Relaxed structures from a DFT study of an adatom of Al on free-standing monolayer GeSe (puckered)

They can include metastable forms and reference structures, such as a clean host or a free molecule. Learned potentials proposed many of the starting structures, and made any amorphous part.

A slab (AlGe50Se50, charge +2, net moment 1 μB), relaxed in r2SCAN+rVV10:
101
Lattice="18.8253 0 0 0 23.1651 0 0 0 19" pbc="T T F"
Ge 0.004 23.124 7.644
Ge 15.057 23.124 7.642
Se 16.942 2.99 7.735
Ge 0.057 4.696 7.724
Ge 15.003 4.697 7.724
Ge 0.015 18.391 7.721
Ge 15.046 18.391 7.719
Se 16.943 21.371 7.706
Ge 3.795 0.033 7.767
Ge 11.266 0.032 7.766
Ge 3.787 4.597 7.788
Ge 7.531 4.631 7.795
Ge 11.274 4.596 7.788
Ge 0.02 9.223 7.794
Ge 3.791 9.21 7.82
Ge 7.531 9.16 7.837
Ge 11.27 9.21 7.82
Ge 15.041 9.223 7.795
Ge 0.007 13.787 7.793
Ge 3.787 13.812 7.825
Ge 7.53 13.838 7.84
Ge 11.275 13.812 7.825
Ge 15.053 13.787 7.792
Ge 3.758 18.489 7.793
Ge 7.53 18.516 7.82
Ge 11.302 18.489 7.793
Ge 7.53 23.151 7.771
Se 1.87 2.864 7.924
Se 5.664 2.876 7.903
Se 9.397 2.876 7.904
Se 13.191 2.864 7.925
Se 1.906 7.483 7.936
Se 13.155 7.484 7.936
Se 16.943 7.493 7.902
Se 16.943 12.065 7.948
Se 16.943 16.703 7.924
Se 5.632 21.437 7.934
Se 9.429 21.437 7.933
Se 1.879 21.458 7.877
Se 13.182 21.457 7.877
Se 5.64 7.434 7.964
Se 9.421 7.434 7.964
Se 1.904 12.082 7.963
Se 5.668 12.098 8.008
Se 9.393 12.098 8.008
Se 13.157 12.082 7.963
Se 1.891 16.727 7.964
Se 13.17 16.728 7.964
Se 5.642 16.794 7.996
Se 9.419 16.794 7.996
Ge 16.942 20.58 10.027
Se 15.128 0.684 10.135
Se 18.757 0.683 10.138
Se 3.77 0.63 10.241
Se 7.53 0.56 10.237
Se 11.29 0.63 10.241
Ge 16.942 2.613 10.166
Se 15.07 5.19 10.2
Se 18.816 5.189 10.199
Se 0.011 19.093 10.213
Se 15.049 19.092 10.213
Se 3.722 19.155 10.249
Se 11.338 19.155 10.249
Se 3.745 5.11 10.27
Se 11.316 5.11 10.271
Se 7.53 5.153 10.28
Se 7.53 9.733 10.303
Se 0.007 9.762 10.262
Se 3.774 9.768 10.286
Se 11.287 9.768 10.287
Se 15.054 9.762 10.262
Se -0.002 14.385 10.259
Se 3.771 14.425 10.289
Se 11.29 14.426 10.289
Se 15.062 14.385 10.258
Se 7.531 14.471 10.298
Se 7.53 19.143 10.275
Ge 1.893 20.897 10.34
Ge 13.167 20.897 10.34
Ge 5.699 2.326 10.371
Ge 9.361 2.326 10.371
Ge 2.046 2.469 10.382
Ge 13.015 2.469 10.382
Ge 1.896 6.902 10.387
Ge 5.644 6.869 10.42
Ge 9.416 6.87 10.42
Ge 13.165 6.903 10.387
Ge 16.943 6.947 10.357
Ge 1.889 11.497 10.426
Ge 13.172 11.497 10.427
Ge 16.943 11.489 10.414
Ge 1.876 16.11 10.432
Ge 13.185 16.11 10.432
Ge 16.943 16.095 10.403
Ge 5.644 20.868 10.401
Ge 9.416 20.867 10.4
Ge 5.663 11.483 10.465
Ge 9.398 11.483 10.465
Ge 5.639 16.179 10.457
Ge 9.422 16.179 10.457
Al 16.941 22.715 11.358

A slab (AlGe50Se50, charge +2, net moment 1 μB), relaxed in r2SCAN+rVV10:
101
Lattice="18.8253 0 0 0 23.1651 0 0 0 19" pbc="T T F"
Ge 0 22.855 7.52
Ge 0 4.619 7.583
Se 1.863 2.914 7.8
Se 16.962 2.913 7.799
Ge 7.551 4.614 7.814
Ge 11.274 4.614 7.814
Ge 3.808 4.682 7.781
Ge 15.017 4.682 7.78
Ge 7.548 9.207 7.836
Ge 11.277 9.207 7.836
Ge 0 9.32 7.809
Ge 3.825 9.267 7.801
Ge 15 9.267 7.801
Ge 0 13.827 7.83
Ge 0 18.387 7.807
Ge 3.796 18.407 7.832
Ge 15.028 18.407 7.832
Ge 3.734 23.097 7.836
Ge 15.091 23.097 7.835
Ge 7.52 0.03 7.9
Ge 11.305 0.03 7.901
Se 5.622 2.904 7.94
Se 13.203 2.904 7.939
Se 1.896 7.563 7.913
Se 16.929 7.563 7.913
Ge 3.795 13.832 7.851
Ge 7.553 13.819 7.872
Ge 11.272 13.819 7.872
Ge 15.03 13.831 7.851
Ge 7.534 18.486 7.895
Ge 11.291 18.486 7.895
Se 1.935 21.265 7.894
Se 16.89 21.265 7.893
Se 9.412 2.861 7.974
Se 5.657 7.473 7.956
Se 9.412 7.458 7.965
Se 13.168 7.473 7.955
Se 1.9 12.103 7.97
Se 5.67 12.092 8.001
Se 9.412 12.07 8.013
Se 13.155 12.092 8.001
Se 16.925 12.102 7.97
Se 1.901 16.689 7.979
Se 5.692 16.716 8.036
Se 13.133 16.716 8.036
Se 16.923 16.689 7.979
Se 9.412 16.779 8.077
Se 5.623 21.459 8.07
Se 9.413 21.484 8.073
Se 13.202 21.459 8.071
Se -0.001 0.341 9.987
Se 0 5.414 10.048
Ge 1.732 2.109 10.104
Ge 17.093 2.109 10.103
Se 3.735 5.207 10.243
Se 15.09 5.207 10.241
Se 3.664 0.68 10.349
Se 15.16 0.681 10.349
Se 7.526 5.158 10.287
Se 11.299 5.158 10.287
Se 7.531 9.748 10.307
Se 11.294 9.747 10.306
Se 0 9.81 10.274
Se 3.77 9.777 10.278
Se 15.055 9.777 10.277
Se 0 14.385 10.295
Se 3.778 14.394 10.317
Se 7.545 14.39 10.342
Se 11.28 14.39 10.341
Se 15.047 14.393 10.317
Se 0 18.994 10.271
Se 3.77 19.019 10.299
Se 15.054 19.018 10.299
Se 7.479 0.657 10.352
Se 11.346 0.658 10.352
Ge 5.649 2.437 10.415
Ge 13.176 2.437 10.414
Ge 5.677 6.915 10.418
Ge 9.412 6.899 10.426
Ge 13.148 6.915 10.417
Ge 2.031 7.099 10.357
Ge 16.794 7.099 10.356
Ge 1.897 11.538 10.427
Ge 16.928 11.537 10.427
Ge 1.887 16.112 10.449
Ge 16.938 16.111 10.449
Se 7.525 19.125 10.358
Se 11.3 19.125 10.358
Ge 1.881 20.704 10.39
Ge 16.944 20.704 10.39
Ge 9.412 2.367 10.454
Ge 5.675 11.501 10.455
Ge 9.413 11.481 10.47
Ge 13.15 11.501 10.455
Ge 5.664 16.116 10.496
Ge 9.412 16.122 10.532
Ge 13.161 16.115 10.496
Ge 5.612 20.785 10.521
Ge 13.213 20.785 10.522
Ge 9.412 20.857 10.526
Al -0.001 3.472 11.48

A slab (AlGe50Se50, net moment 1 μB), relaxed in r2SCAN+rVV10:
101
Lattice="18.8253 0 0 0 23.1651 0 0 0 19" pbc="T T F"
Se 1.487 20.771 7.609
Ge 18.651 22.692 7.754
Ge 3.86 18.419 7.984
Ge 14.983 18.188 8.194
Ge 11.264 18.328 8.22
Ge 7.55 18.401 8.201
Ge 18.776 18.665 8.241
Se 16.67 21.23 8.25
Ge 14.95 23.104 8.165
Ge 11.298 0.009 8.251
Ge 7.68 0.151 8.298
Ge 3.736 13.82 8.314
Ge 0.01 13.887 8.347
Se 5.678 16.662 8.326
Se 1.853 16.908 8.33
Se 16.988 2.854 8.421
Se 13.201 2.976 8.438
Ge 0.046 4.592 8.351
Ge 15.126 4.636 8.355
Ge 3.789 4.654 8.397
Ge 7.589 4.756 8.404
Ge 11.355 4.758 8.384
Ge 0.014 9.248 8.431
Ge 3.749 9.211 8.428
Ge 7.496 9.226 8.449
Ge 15.106 9.294 8.438
Ge 11.239 13.726 8.382
Ge 7.505 13.755 8.364
Ge 15.052 13.899 8.435
Se 13.051 16.537 8.445
Se 16.813 16.498 8.435
Se 9.373 16.642 8.403
Se 13.096 21.392 8.351
Se 9.435 21.47 8.406
Se 5.844 21.595 8.403
Se 1.934 2.869 8.46
Se 5.725 2.995 8.512
Se 9.483 3.042 8.498
Se 9.435 7.56 8.528
Ge 11.337 9.294 8.469
Se 1.871 12.114 8.525
Se 5.598 12.084 8.537
Se 13.158 12.072 8.536
Se 16.958 12.181 8.527
Se 1.873 7.496 8.568
Se 5.619 7.469 8.571
Se 16.962 7.536 8.565
Se 13.237 7.565 8.569
Se 9.349 11.995 8.565
Ge 3.891 23.159 8.613
Ge 2.62 21.32 9.706
Se 0.085 0.292 10.251
Se 3.843 19.274 10.37
Se 15.039 0.523 10.633
Se 14.892 18.939 10.638
Se 7.578 19.03 10.65
Se 11.344 0.602 10.709
Se 3.71 14.539 10.733
Se 11.241 19.021 10.657
Se 7.634 0.7 10.77
Ge 17.011 2.077 10.793
Se 0.004 5.146 10.814
Se 15.126 5.145 10.826
Se 11.194 14.342 10.835
Se 7.457 14.44 10.803
Se 0.038 14.537 10.786
Ge 5.618 16.215 10.807
Ge 1.866 16.315 10.812
Se 18.625 19.198 10.751
Ge 13.098 20.724 10.796
Ge 16.628 20.742 10.752
Ge 5.811 20.826 10.791
Ge 9.424 20.776 10.832
Ge 1.89 2.233 10.872
Ge 13.214 2.315 10.866
Ge 9.525 2.376 10.936
Se 3.743 5.124 10.876
Se 7.592 5.276 10.883
Se 11.359 5.274 10.858
Se 3.734 9.8 10.882
Se 7.471 9.764 10.915
Se 11.296 9.789 10.939
Se 0.003 9.852 10.88
Se 15.1 9.887 10.893
Se 14.989 14.356 10.913
Ge 9.366 16.122 10.891
Ge 13.084 16.062 10.934
Ge 16.862 16.158 10.883
Se 3.978 0.832 11.019
Ge 5.86 2.55 10.98
Ge 1.868 6.869 11.014
Ge 5.631 6.905 11.026
Ge 13.277 6.934 11.011
Ge 16.977 6.889 11.001
Ge 9.476 7.022 10.985
Ge 5.606 11.518 11.008
Ge 9.378 11.483 11.033
Ge 1.881 11.568 10.99
Ge 13.176 11.577 10.993
Ge 16.971 11.617 10.988
Al 0.826 21.331 11.391

A slab (AlGe50Se50, net moment 1 μB), relaxed in r2SCAN+rVV10:
101
Lattice="18.8253 0 0 0 23.1651 0 0 0 19" pbc="T T F"
Ge -0.001 4.567 7.323
Ge 15.067 4.617 7.547
Ge 0.019 23.053 7.522
Se 16.989 2.88 7.608
Ge 3.736 4.573 7.605
Ge 7.486 4.569 7.612
Ge 11.275 4.605 7.586
Ge 7.516 9.211 7.609
Ge 11.268 9.217 7.599
Ge 3.791 9.254 7.593
Ge 14.997 9.292 7.571
Ge 18.823 9.293 7.588
Ge 0.004 13.87 7.584
Ge 3.78 13.874 7.594
Ge 7.54 13.871 7.605
Ge 11.266 13.874 7.604
Ge 15.041 13.867 7.59
Ge -0.001 18.481 7.579
Ge 3.784 18.5 7.583
Ge 7.548 18.508 7.593
Ge 11.306 18.478 7.579
Ge 15.054 18.46 7.565
Ge 3.787 23.104 7.62
Ge 7.546 23.106 7.564
Ge 11.316 23.139 7.581
Ge 15.075 23.135 7.594
Se 1.801 2.879 7.735
Se 9.399 2.865 7.724
Se 13.191 2.894 7.7
Se 1.884 7.55 7.73
Se 9.393 7.481 7.742
Se 13.166 7.503 7.731
Se 16.907 7.588 7.697
Se 1.893 12.144 7.726
Se 5.654 12.141 7.741
Se 9.402 12.125 7.745
Se 13.154 12.142 7.725
Se 16.938 12.142 7.715
Se 13.177 16.734 7.714
Se 16.942 16.74 7.707
Se 1.892 16.767 7.713
Se 5.665 16.773 7.721
Se 9.427 16.754 7.722
Se 1.899 21.344 7.671
Se 5.678 21.356 7.661
Se 9.447 21.402 7.706
Se 13.2 21.412 7.723
Se 16.93 21.374 7.698
Se 5.601 2.841 7.767
Se 5.632 7.485 7.756
Se 18.777 5.334 9.812
Se 18.821 0.414 10.004
Se 7.543 0.513 10.026
Se 11.326 0.572 10.034
Ge 17.097 2.233 10.034
Se 11.288 5.171 10.045
Se 15.09 5.182 10.009
Se 3.762 9.829 10.049
Se 15.042 9.844 10.032
Se 18.818 9.846 10.042
Se 15.058 14.44 10.045
Se 0.005 14.451 10.038
Se 3.772 14.467 10.045
Se 3.779 19.094 10.032
Se 7.548 19.101 10.036
Se 11.317 19.085 10.032
Se 15.058 19.052 10.019
Se 18.821 19.062 10.031
Se 3.78 0.421 10.074
Se 15.099 0.616 10.055
Se 3.717 5.173 10.059
Se 7.51 5.162 10.066
Ge 16.852 7.031 10.141
Se 7.52 9.808 10.061
Se 11.285 9.808 10.052
Se 7.534 14.466 10.056
Se 11.286 14.451 10.058
Ge 1.887 20.806 10.137
Ge 5.64 20.866 10.131
Ge 5.599 2.171 10.219
Ge 1.683 2.291 10.194
Ge 9.403 2.26 10.176
Ge 13.188 2.324 10.162
Ge 5.631 6.888 10.209
Ge 9.394 6.893 10.196
Ge 13.174 6.893 10.181
Ge 1.927 6.993 10.173
Ge 9.404 11.534 10.197
Ge 1.886 11.571 10.18
Ge 5.654 11.552 10.193
Ge 13.148 11.561 10.178
Ge 16.928 11.576 10.17
Ge 1.885 16.191 10.168
Ge 5.656 16.2 10.177
Ge 9.415 16.197 10.181
Ge 13.175 16.171 10.175
Ge 16.941 16.174 10.166
Ge 9.431 20.811 10.165
Ge 13.203 20.804 10.173
Ge 16.937 20.777 10.159
Al 18.646 3.627 11.677

A slab (AlGe50Se50, net moment 1 μB), relaxed in r2SCAN+rVV10:
101
Lattice="18.8253 0 0 0 23.1651 0 0 0 19" pbc="T T F"
Ge 3.76 23.021 7.411
Ge 18.811 23.045 7.44
Ge 7.54 18.454 7.545
Ge 11.286 18.455 7.546
Ge 15.045 18.468 7.548
Se 1.874 21.319 7.524
Ge 3.764 13.824 7.62
Ge 7.54 13.838 7.628
Ge 15.048 13.849 7.633
Ge 18.815 13.835 7.627
Ge 11.314 13.854 7.635
Ge 3.759 18.475 7.588
Ge 18.813 18.468 7.571
Se 5.674 21.34 7.622
Se 16.902 21.329 7.594
Ge 15.051 23.123 7.596
Ge 7.528 23.152 7.638
Ge 11.284 23.151 7.624
Ge 3.758 4.67 7.716
Ge 7.585 9.242 7.704
Ge 11.318 9.17 7.72
Ge 15.062 9.175 7.725
Ge 18.783 9.243 7.713
Ge 3.768 9.266 7.709
Se 1.878 16.747 7.716
Se 5.634 16.749 7.727
Se 9.41 16.714 7.698
Se 13.166 16.724 7.697
Se 16.942 16.743 7.714
Se 9.408 21.413 7.699
Se 13.161 21.412 7.698
Ge 0.054 4.574 7.842
Ge 7.514 4.605 7.782
Ge 11.295 4.588 7.754
Ge 15.111 4.562 7.779
Se 5.677 7.553 7.848
Se 1.875 12.104 7.791
Se 5.655 12.105 7.787
Se 9.429 12.127 7.793
Se 13.182 12.113 7.803
Se 16.929 12.122 7.796
Se 9.391 2.876 7.866
Se 13.194 2.863 7.851
Se 13.192 7.44 7.907
Se 9.423 7.463 7.897
Se 16.95 7.467 7.914
Se 1.864 7.551 7.858
Se 17.003 2.838 7.957
Se 5.59 2.917 7.964
Se 1.97 2.907 8.08
Se 3.813 0.216 9.931
Se 18.804 0.33 9.918
Se 7.537 19.059 9.988
Se 11.282 19.064 9.991
Se 15.058 19.078 9.985
Se 18.811 19.094 10.033
Ge 1.866 20.739 9.976
Se 7.502 0.48 10.104
Se 11.288 0.494 10.098
Se 15.061 0.459 10.083
Se 3.762 14.451 10.067
Se 7.528 14.461 10.074
Se 11.3 14.476 10.08
Se 15.054 14.482 10.077
Se 18.821 14.46 10.073
Se 3.756 19.101 10.054
Ge 5.691 20.824 10.101
Ge 9.405 20.808 10.147
Ge 13.166 20.781 10.148
Ge 16.925 20.873 10.078
Se 11.3 5.135 10.217
Se 15.083 5.134 10.233
Se 7.51 5.196 10.228
Se 3.779 5.371 10.159
Se 11.306 9.829 10.155
Se 15.058 9.833 10.161
Se 3.77 9.851 10.161
Se 7.555 9.858 10.152
Se 18.81 9.86 10.161
Ge 1.88 16.18 10.178
Ge 5.646 16.178 10.188
Ge 9.413 16.199 10.168
Ge 13.173 16.219 10.168
Ge 16.939 16.195 10.181
Ge 9.37 2.188 10.299
Ge 13.184 2.199 10.281
Se 0.034 5.22 10.264
Ge 1.862 7.037 10.321
Ge 5.702 7.034 10.308
Ge 1.877 11.58 10.26
Ge 5.664 11.579 10.255
Ge 9.442 11.578 10.257
Ge 13.181 11.56 10.267
Ge 16.922 11.58 10.263
Ge 17.014 2.098 10.359
Ge 5.444 2.26 10.367
Ge 9.431 6.885 10.358
Ge 13.189 6.855 10.365
Ge 16.94 6.901 10.378
Ge 2.567 2.405 10.479
Al 1.813 22.906 11.589

A slab (AlGe50Se50, net moment 1 μB), relaxed in r2SCAN+rVV10:
101
Lattice="18.8253 0 0 0 23.1651 0 0 0 19" pbc="T T F"
Ge 15.065 23.103 7.381
Ge 18.819 23.104 7.383
Ge 0.006 18.432 7.507
Ge 15.052 18.431 7.506
Se 16.943 21.394 7.465
Se 16.944 2.97 7.609
Ge 3.783 4.595 7.623
Ge 7.531 4.586 7.636
Ge 11.28 4.593 7.625
Ge 0.05 4.666 7.559
Ge 15.011 4.664 7.56
Ge 0.024 9.237 7.6
Ge 3.814 9.229 7.632
Ge 11.247 9.229 7.633
Ge 15.035 9.237 7.601
Ge 0.017 13.823 7.577
Ge 3.795 13.849 7.61
Ge 11.266 13.85 7.61
Ge 15.042 13.824 7.577
Ge 7.531 13.874 7.632
Ge 3.769 18.501 7.572
Ge 7.53 18.511 7.593
Ge 11.29 18.499 7.571
Se 1.866 21.404 7.626
Se 13.193 21.401 7.625
Ge 7.531 23.145 7.592
Ge 3.767 23.152 7.566
Ge 11.294 23.151 7.567
Se 5.645 2.842 7.739
Se 9.416 2.841 7.74
Se 1.907 7.508 7.744
Se 13.154 7.507 7.745
Se 16.943 7.517 7.72
Ge 7.532 9.205 7.651
Se 1.906 12.108 7.737
Se 13.154 12.107 7.737
Se 16.943 12.107 7.72
Se 1.892 16.743 7.697
Se 13.168 16.74 7.694
Se 16.942 16.715 7.657
Se 5.646 16.773 7.736
Se 9.413 16.772 7.736
Se 5.638 21.41 7.7
Se 9.422 21.409 7.701
Se 1.87 2.868 7.759
Se 13.192 2.865 7.761
Se 5.654 7.453 7.784
Se 9.408 7.452 7.785
Se 5.665 12.117 7.776
Se 9.395 12.116 7.776
Se 15.157 0.533 9.887
Se 18.732 0.531 9.89
Ge 16.942 20.723 9.87
Se 3.727 0.529 10.035
Se 11.333 0.528 10.035
Ge 16.948 2.457 10.04
Se 15.072 5.186 10.025
Se 18.815 5.186 10.024
Se -0.001 14.428 10.028
Se 15.061 14.428 10.027
Se 3.719 19.126 10.018
Se 7.529 19.118 10.039
Se 11.341 19.124 10.017
Se 15.079 19.069 9.973
Se 18.805 19.071 9.973
Se 7.53 0.533 10.053
Se 3.744 5.142 10.082
Se 7.53 5.134 10.098
Se 11.317 5.142 10.084
Se 0.003 9.804 10.057
Se 3.772 9.806 10.086
Se 7.53 9.8 10.102
Se 11.288 9.807 10.087
Se 15.058 9.804 10.058
Se 3.762 14.461 10.059
Se 7.53 14.494 10.079
Se 11.298 14.462 10.059
Ge 16.943 16.165 10.127
Ge 1.833 20.877 10.092
Ge 13.228 20.875 10.092
Ge 1.868 2.296 10.197
Ge 5.629 2.254 10.189
Ge 9.43 2.253 10.189
Ge 13.197 2.288 10.199
Ge 1.879 6.916 10.191
Ge 5.64 6.864 10.234
Ge 9.42 6.863 10.235
Ge 13.183 6.914 10.192
Ge 16.944 6.944 10.169
Ge 1.884 11.54 10.195
Ge 5.651 11.535 10.232
Ge 9.409 11.535 10.232
Ge 13.177 11.54 10.195
Ge 16.943 11.541 10.178
Ge 1.863 16.176 10.161
Ge 5.632 16.209 10.196
Ge 9.428 16.209 10.196
Ge 13.197 16.177 10.159
Ge 5.624 20.838 10.158
Ge 9.435 20.836 10.158
Al 16.943 22.654 11.619

A slab (AlGe50Se50, charge +1), relaxed in r2SCAN+rVV10:
101
Lattice="18.8253 0 0 0 23.1651 0 0 0 19" pbc="T T F"
Ge 15.067 23.107 7.365
Ge 18.819 23.107 7.366
Se 16.943 21.393 7.493
Ge 3.776 23.155 7.535
Ge 11.284 23.155 7.534
Se 16.943 2.954 7.584
Ge 3.769 4.6 7.619
Ge 7.53 4.614 7.622
Ge 11.292 4.6 7.619
Ge 0.042 4.662 7.569
Ge 15.018 4.662 7.569
Ge -0.001 18.428 7.553
Ge 15.062 18.428 7.553
Ge 3.759 18.482 7.588
Ge 7.53 18.491 7.6
Ge 11.302 18.481 7.587
Se 1.874 21.416 7.629
Se 13.187 21.416 7.627
Ge 7.53 23.144 7.554
Se 1.873 2.866 7.749
Se 5.649 2.872 7.716
Se 9.411 2.872 7.716
Se 13.187 2.866 7.748
Ge 0.011 9.236 7.666
Ge 3.785 9.225 7.682
Ge 7.53 9.198 7.688
Ge 11.275 9.225 7.682
Ge 15.05 9.236 7.666
Ge 0.006 13.813 7.654
Ge 3.773 13.833 7.67
Ge 11.288 13.833 7.67
Ge 15.055 13.813 7.654
Ge 7.53 13.853 7.681
Se 16.943 16.716 7.749
Se 5.642 21.417 7.693
Se 9.419 21.416 7.693
Se 1.897 7.504 7.793
Se 5.648 7.469 7.818
Se 9.413 7.47 7.818
Se 13.164 7.505 7.793
Se 16.943 7.506 7.776
Se 1.895 12.1 7.825
Se 5.658 12.121 7.847
Se 9.403 12.121 7.847
Se 13.165 12.1 7.825
Se 16.943 12.094 7.815
Se 1.88 16.744 7.775
Se 13.18 16.744 7.774
Se 5.641 16.771 7.784
Se 9.42 16.771 7.784
Se 15.137 0.562 9.863
Se 18.749 0.562 9.863
Ge 16.943 20.734 9.906
Se 3.753 0.547 10.009
Se 7.53 0.548 10.019
Se 11.308 0.547 10.008
Ge 16.943 2.419 10.01
Se 15.067 5.163 10.041
Se 18.819 5.163 10.041
Se 7.53 19.129 10.044
Se 15.071 19.127 10.014
Se 18.815 19.127 10.015
Se 3.731 19.153 10.031
Se 11.329 19.154 10.03
Se 3.753 5.129 10.09
Se 7.53 5.127 10.099
Se 11.307 5.129 10.089
Se 0.003 9.785 10.131
Se 3.773 9.788 10.145
Se 7.53 9.779 10.149
Se 11.288 9.788 10.145
Se 15.058 9.785 10.131
Se 0 14.431 10.109
Se 15.061 14.431 10.109
Se 3.764 14.462 10.123
Se 7.53 14.489 10.131
Se 11.297 14.462 10.122
Ge 1.878 20.894 10.102
Ge 13.182 20.894 10.1
Ge 1.907 2.283 10.189
Ge 5.655 2.28 10.167
Ge 9.406 2.28 10.166
Ge 13.153 2.282 10.188
Ge 1.886 6.883 10.237
Ge 13.174 6.883 10.236
Ge 16.943 6.903 10.22
Ge 16.943 16.15 10.225
Ge 1.875 16.165 10.244
Ge 13.186 16.165 10.244
Ge 5.647 20.859 10.16
Ge 9.413 20.859 10.159
Ge 5.648 6.857 10.265
Ge 9.413 6.857 10.265
Ge 1.887 11.515 10.284
Ge 5.655 11.515 10.303
Ge 9.406 11.515 10.303
Ge 13.173 11.514 10.284
Ge 16.943 11.513 10.277
Ge 5.64 16.207 10.251
Ge 9.42 16.207 10.251
Al 16.943 22.75 11.635

A slab (AlGe50Se50, charge +1), relaxed in r2SCAN+rVV10:
101
Lattice="18.8253 0 0 0 23.1651 0 0 0 19" pbc="T T F"
Ge 0 4.546 7.304
Ge 0 22.971 7.447
Ge 3.781 4.618 7.531
Ge 15.045 4.618 7.53
Se 1.856 2.871 7.573
Se 16.97 2.871 7.573
Ge 7.539 4.592 7.584
Ge 11.286 4.592 7.583
Ge 3.794 9.247 7.583
Ge 7.535 9.215 7.607
Ge 11.29 9.215 7.607
Ge 15.031 9.247 7.582
Ge 0 9.271 7.585
Ge 0 13.858 7.638
Se 5.632 2.87 7.716
Se 9.412 2.855 7.749
Se 13.193 2.87 7.715
Se 1.889 7.527 7.701
Se 5.647 7.482 7.723
Se 9.413 7.478 7.723
Se 13.178 7.482 7.723
Se 16.936 7.527 7.7
Ge 7.545 13.844 7.668
Ge 11.28 13.844 7.668
Ge 3.783 13.857 7.652
Ge 15.042 13.857 7.651
Ge 0 18.444 7.654
Ge 3.784 18.455 7.67
Ge 7.532 18.5 7.71
Ge 11.293 18.5 7.71
Ge 15.041 18.455 7.67
Ge 3.746 23.112 7.651
Ge 15.079 23.113 7.652
Ge 7.525 23.153 7.68
Ge 11.3 23.153 7.68
Se 1.892 12.13 7.761
Se 5.66 12.119 7.783
Se 9.413 12.1 7.795
Se 13.165 12.119 7.782
Se 16.934 12.13 7.76
Se 1.894 16.733 7.805
Se 5.675 16.747 7.842
Se 13.151 16.747 7.842
Se 16.932 16.733 7.804
Se 1.914 21.325 7.757
Se 16.911 21.326 7.758
Se 9.413 16.785 7.866
Se 5.632 21.432 7.857
Se 9.413 21.435 7.852
Se 13.194 21.432 7.857
Se 0 5.258 9.807
Se 0 0.471 9.889
Ge 1.784 2.246 9.993
Ge 17.042 2.246 9.993
Se 3.734 5.158 9.998
Se 7.526 5.172 10.045
Se 11.3 5.171 10.044
Se 15.092 5.159 9.997
Se 0 9.801 10.044
Se 3.763 9.783 10.049
Se 15.062 9.783 10.049
Se 7.501 0.622 10.124
Se 11.324 0.623 10.124
Se 3.697 0.66 10.124
Se 15.128 0.66 10.125
Ge 1.946 6.966 10.137
Ge 16.879 6.967 10.137
Se 7.526 9.758 10.074
Se 11.299 9.759 10.074
Se 0 14.409 10.103
Se 3.772 14.411 10.118
Se 7.539 14.407 10.135
Se 11.286 14.407 10.134
Se 15.053 14.41 10.117
Se 0 19.04 10.112
Se 3.766 19.057 10.131
Se 15.059 19.056 10.131
Ge 9.413 2.339 10.226
Ge 5.642 2.38 10.193
Ge 13.183 2.381 10.193
Ge 5.644 6.893 10.176
Ge 9.413 6.907 10.18
Ge 13.181 6.892 10.176
Ge 1.889 11.528 10.209
Ge 5.658 11.503 10.23
Ge 9.413 11.485 10.243
Ge 13.168 11.503 10.229
Ge 16.936 11.528 10.208
Se 7.526 19.117 10.169
Se 11.299 19.116 10.169
Ge 1.878 20.763 10.238
Ge 16.947 20.763 10.238
Ge 1.886 16.135 10.263
Ge 5.658 16.133 10.293
Ge 9.413 16.137 10.314
Ge 13.168 16.133 10.293
Ge 16.94 16.135 10.262
Ge 5.625 20.808 10.312
Ge 9.413 20.848 10.31
Ge 13.2 20.808 10.312
Al 0 3.538 11.696

A slab (AlGe50Se50, charge +2, net moment 1 μB), relaxed in HSE06:
101
Lattice="18.9911 0 0 0 23.0254 0 0 0 19" pbc="T T F"
Ge 0 22.724 7.505
Ge 0 4.65 7.624
Se 1.878 2.939 7.821
Se 17.113 2.94 7.821
Ge 7.617 4.634 7.836
Ge 11.374 4.634 7.836
Ge 3.844 4.714 7.806
Ge 15.147 4.715 7.806
Ge 3.858 9.246 7.795
Ge 7.619 9.179 7.823
Ge 11.372 9.179 7.822
Ge 15.133 9.246 7.794
Ge 0 9.304 7.804
Ge 0 13.766 7.795
Ge 3.829 13.769 7.814
Ge 7.617 13.757 7.834
Ge 11.374 13.757 7.834
Ge 15.162 13.769 7.813
Ge 0 18.298 7.783
Ge 3.831 18.322 7.809
Ge 15.16 18.321 7.809
Ge 3.765 22.993 7.848
Ge 15.226 22.994 7.847
Ge 7.584 0.089 7.927
Ge 11.406 0.089 7.926
Se 5.667 2.927 7.944
Se 13.324 2.927 7.943
Se 5.709 7.448 7.931
Se 9.495 7.422 7.948
Se 13.282 7.448 7.931
Se 1.913 7.544 7.895
Se 17.078 7.544 7.895
Se 1.917 12.037 7.918
Se 5.72 12.024 7.946
Se 13.271 12.024 7.945
Se 17.074 12.037 7.917
Se 1.921 16.598 7.929
Se 17.071 16.597 7.929
Ge 7.604 18.399 7.869
Ge 11.387 18.398 7.869
Se 1.955 21.146 7.883
Se 17.036 21.146 7.883
Se 9.495 2.877 7.974
Se 9.495 12.008 7.955
Se 5.745 16.628 7.988
Se 13.246 16.627 7.988
Se 9.495 16.686 8.031
Se 5.674 21.365 8.076
Se 9.495 21.403 8.077
Se 13.317 21.365 8.075
Se 0 0.347 9.972
Ge 1.736 2.112 10.105
Ge 17.255 2.111 10.105
Se 0 5.426 10.083
Se 3.776 5.235 10.264
Se 7.59 5.159 10.309
Se 11.401 5.159 10.309
Se 15.215 5.235 10.264
Ge 2.055 7.128 10.345
Ge 16.936 7.129 10.345
Se 3.805 9.744 10.271
Se 7.6 9.716 10.29
Se 11.391 9.717 10.29
Se 15.186 9.744 10.271
Se 0 9.785 10.267
Se 0 14.304 10.261
Se 3.813 14.313 10.281
Se 7.611 14.306 10.306
Se 11.38 14.306 10.305
Se 15.178 14.313 10.28
Se 0 18.869 10.252
Se 3.805 18.9 10.282
Se 15.186 18.9 10.282
Se 7.595 19.012 10.337
Se 11.396 19.012 10.337
Se 3.682 0.707 10.358
Se 7.541 0.703 10.377
Se 11.449 0.703 10.376
Se 15.309 0.706 10.357
Ge 5.694 2.479 10.417
Ge 13.297 2.479 10.416
Ge 5.734 6.937 10.401
Ge 9.495 6.901 10.415
Ge 13.257 6.937 10.4
Ge 1.915 11.514 10.382
Ge 5.729 11.474 10.407
Ge 9.495 11.457 10.418
Ge 13.261 11.474 10.406
Ge 17.076 11.514 10.382
Ge 1.906 16.033 10.398
Ge 5.716 16.036 10.447
Ge 13.276 16.036 10.447
Ge 17.085 16.033 10.398
Ge 1.896 20.582 10.375
Ge 17.095 20.582 10.374
Ge 9.496 2.414 10.456
Ge 9.496 16.038 10.485
Ge 5.665 20.666 10.517
Ge 9.496 20.747 10.518
Ge 13.326 20.666 10.516
Al -0.001 3.467 11.495
